{"formula": "Ba2Al3Si", "sg": "P-6m2", "xc": "r²SCAN", "phonon-limited resistivity at 300 K [μΩ cm]": 86.9}